A neutral Ag vacancy (next to 8 Ag and 4 Au) in AuAg2 [I41/amd] (24-atom cell) was studied in PBEsol (remark: doubtful: it relaxed to a cell whose proportions differ from the given one's by over 8%), where its density of states within about 0.4 eV of the Fermi energy equals 0.308 states/eV per atom.

Within PBEsol, the point defect Zr$_\text{Ti}$ in NiWTi$_{2}$ [Fm$\bar{3}$m, cubic] (1 in 16) is found to have a density of states within about 0.4 eV of the Fermi energy of 0.688 states/eV per atom.

A neutral Pt vacancy (next to 4 In, 6 Pd and 2 Pt) in PtPdIn [C2/m] (36-atom cell) was studied in mBEEF, where its density of states within about 0.4 eV of the Fermi energy equals 0.348 states/eV per atom.

Within r2SCAN, C substituting for P (5-fold site) in WP2 [Cmc21] (6.25% C) is found to have a density of states within about 0.4 eV of the Fermi energy of 0.194 states/eV per atom.

The point defect Os$_\text{Ru}$ in Sn$_{2}$Ru [I4/mcm, tetragonal] (12.5% Os) was studied in WC, where its density of states within about 0.4 eV of the Fermi energy equals 0.673 states/eV per atom.

The point defect Al$_\text{i}^{×}$ in Al$_{12}$Mo [Im$\bar{3}$, cubic] (52-atom cell) was studied in PBEsol (remark: doubtful), where its density of states within about 0.4 eV of the Fermi energy equals 0.320 states/eV per atom.

Within HSE06, Ni$_{5}$Si [Cmmm, orthorhombic] is found to have a density of states within about 0.4 eV of the Fermi energy of 0.284 states/eV per atom, a spin polarization ratio near the Fermi energy of -13.47 % and a max. atomic spin moment m$_{s}$ of 0.804 μB.

Co$_{4}$Ir$_{2}$MoTa [Amm2, orthorhombic] was studied in PBEsol, where its density of states within about 0.4 eV of the Fermi energy equals 0.814 states/eV per atom, its spin polarization ratio near the Fermi energy equals -0.87 % and its max. atomic spin moment m$_{s}$ equals 0.245 μB.

The point defect Hf$_\text{Y}$ in Ag$_{4}$ScY [P4/mmm, tetragonal] (1 in 4) was studied in r2SCAN, where its density of states within about 0.4 eV of the Fermi energy equals 0.381 states/eV per atom.

The point defect Cu$_\text{i}^{×}$ in CuPt$_{7}$Ca$_{2}$P$_{3}$ [I$\bar{4}$m2, tetragonal] (26-atom cell) was studied in OFR2, where its density of states within about 0.4 eV of the Fermi energy equals 0.418 states/eV per atom.

A neutral Sb vacancy (site 3 of 4) in La4Ni3Sb8 [P-4m2] (30-atom cell) was studied in r²SCAN+rVV10, where its density of states within about 0.4 eV of the Fermi energy equals 0.638 states/eV per atom.

PdCu2Au2 [C2/m] was studied in LDA, where its density of states within about 0.4 eV of the Fermi energy equals 0.338 states/eV per atom.

Within rev-vdW-DF2, the point defect Si$_\text{As}$ in AlIn$_{3}$AsSb$_{3}$ [P3m1, trigonal] (1 in 4) is found to have a density of states within about 0.4 eV of the Fermi energy of 0.164 states/eV per atom.

Within HSE06, the point defect Vac$_\text{Pt}^{×}$ in BiPd$_{8}$Pt$_{2}$ [P$\bar{1}$, triclinic] (33-atom cell) is found to have a density of states within about 0.4 eV of the Fermi energy of 0.836 states/eV per atom.

La$_{6}$SbAs$_{5}$ [C2/m, monoclinic] was studied in vdW-DF2, where its density of states within about 0.4 eV of the Fermi energy equals 0.166 states/eV per atom.

CuAu$_{2}$Pd$_{5}$ [I4/mmm, tetragonal] was studied in OFR2, where its density of states within about 0.4 eV of the Fermi energy equals 1.073 states/eV per atom.

In$_{3}$Sc$_{2}$Sr [P4/mmm, tetragonal] was studied in TM, where its density of states within about 0.4 eV of the Fermi energy equals 0.716 states/eV per atom.

The point defect Vac$_\text{Bi}^{×}$ (site 2 of 5) in Bi$_{10}$Te$_{3}$ [R$\bar{3}$m, rhombohedral] (52-atom cell) was studied in rVV10, where its density of states within about 0.4 eV of the Fermi energy equals 0.314 states/eV per atom.

Fe7Co2 [P-3m1] was studied in PBEsol, where its density of states within about 0.4 eV of the Fermi energy equals 0.765 states/eV per atom, its spin polarization ratio near the Fermi energy equals 8.60 % and its max. atomic spin moment m$_{s}$ equals 2.584 μB.

W$_{3}$NbSe$_{7}$Te [P3m1, trigonal] was studied in GFN1-xTB (tight binding), where its density of states within about 0.4 eV of the Fermi energy equals 0.374 states/eV per atom.

the MnP-type NiGe (010) surface (3.4 Å film) was studied in LDA, where its density of states within about 0.4 eV of the Fermi energy equals 0.713 states/eV per atom.

Within HSE06, the point defect H$_\text{i}^{×}$ in IrThSi$_{3}$ [I4mm, tetragonal] (25-atom cell) is found to have a density of states within about 0.4 eV of the Fermi energy of 0.288 states/eV per atom.

Within vdW-DF-cx, BiCu$_{2}$Sc$_{2}$ [P4/mbm, tetragonal] is found to have a density of states within about 0.4 eV of the Fermi energy of 0.584 states/eV per atom.

The point defect Au$_\text{Pt}$ (site 3 of 3) in Pt$_{4}$TaY$_{2}$Ge$_{3}$ [C222, orthorhombic] (1 in 12) was studied in SOGGA, where its density of states within about 0.4 eV of the Fermi energy equals 0.569 states/eV per atom.

The point defect Vac$_\text{Se}^{×}$ in Mo$_{3}$TaS$_{6}$Se$_{2}$ [P$\bar{6}$m2, hexagonal] (48-atom cell) was studied in GFN1-xTB (tight binding) (remark: doubtful: it relaxed to a cell whose proportions differ from the given one's by over 8%), where its density of states within about 0.4 eV of the Fermi energy equals 0.260 states/eV per atom.

The point defect As$_\text{Ge}$ in Rh$_{2}$BaGe$_{2}$ [I4/mmm, tetragonal] (25% As) was studied in rev-vdW-DF2, where its density of states within about 0.4 eV of the Fermi energy equals 0.450 states/eV per atom.

Within PBEsol, the point defect Pb$_\text{Ru}$ (site 1 of 2) in Ru$_{2}$Si [Pnma, orthorhombic] (6.25% Pb) is found to have a density of states within about 0.4 eV of the Fermi energy of 0.760 states/eV per atom.

The point defect Vac$_\text{C}^{×}$ (site 4 of 4) in AlMoNb$_{2}$C$_{2}$ [P3m1, trigonal] (48-atom cell) was studied in BEEF-vdW, where its density of states within about 0.4 eV of the Fermi energy equals 0.425 states/eV per atom.

Zn$_{4}$Pd$_{4}$Ba$_{3}$ [I$\bar{4}$2m, tetragonal] was studied in optB88-vdW, where its density of states within about 0.4 eV of the Fermi energy equals 0.558 states/eV per atom.

MnFeCo20Ni2 [Amm2] was studied in r2SCAN, where its density of states within about 0.4 eV of the Fermi energy equals 0.801 states/eV per atom, its spin polarization ratio near the Fermi energy equals -67.76 % and its max. atomic spin moment m$_{s}$ equals 3.156 μB.

Within r2SCAN, the point defect Ir$_\text{Fe}$ (next to 8 Fe) in D03-ordered AlFe$_{3}$ (1 in 24) is found to have a density of states within about 0.4 eV of the Fermi energy of 0.769 states/eV per atom, a spin polarization ratio near the Fermi energy of -56.08 %, a net spin magnetic moment per cell of 58.62 μB and a max. atomic spin moment m$_{s}$ of 2.688 μB.

Within HSE06, the point defect Vac$_\text{Cu}^{×}$ in Cu$_{2}$AsO$_{4}$ [I4$_{1}$/amd, tetragonal] (28-atom cell) is found to have a density of states within about 0.4 eV of the Fermi energy of 0.162 states/eV per atom, a spin polarization ratio near the Fermi energy of -99.81 %, a net spin magnetic moment per cell of 5 μB and a max. atomic spin moment m$_{s}$ of 0.654 μB.